Simulation summary

InMg$_5$ (P4/mmm, tetragonal)
functional: r2SCAN meta-GGA
density of states within about 0.2 eV of the Fermi level: 0.381 states/eV per atom
Drude plasma energy (mean over directions): 7.801 eV
Drude plasma energy (in the basal plane): 8.053 eV
Drude plasma energy (along c): 7.268 eV
resistivity times mean free path, ρλ (mean over directions): 9.632 10⁻¹⁶ Ω m²
resistivity times mean free path, ρλ (in the basal plane): 9.210 10⁻¹⁶ Ω m²

CaScNi$_2$Al$_4$ (Amm2, orthorhombic), using the YScNi$_2$Al$_4$ cell parameters
functional: HISS+SOC
calculated band gap: 0.00 eV

HfNi$_2$Si$_2$ (I4/mmm, tetragonal)
functional: PET-MAD-S 1.6 (machine-learned potential)
lowest optical phonon at the zone centre (negative if imaginary): 145.2 cm⁻¹

CaPt$_3$P (I4mm, tetragonal)
functional: HSE06 hybrid DFT
density of states within about 0.2 eV of the Fermi level: 0.505 states/eV per atom

ordered ZnSe$_{0.5}$Te$_{0.5}$ (R3m, rhombohedral)
functional: PET-OMAD-S (machine-learned potential)
energy relative to the P3m1 structure: -3.31 meV/atom

ordered InP$_{0.75}$As$_{0.25}$ (R3m, rhombohedral)
functional: r2SCAN meta-GGA
energy of formation: -0.38 eV per atom

Y2BiO2 (I4/mmm), +2.4% biaxial strain in the (100) plane
functional: HSE06 hybrid DFT
lowest optical phonon at the zone centre (negative if imaginary): 49.95 cm⁻¹

ZrTaNb (I4mm, tetragonal)
functional: DFT (PBEsol)
energy of formation: 0.06 eV per atom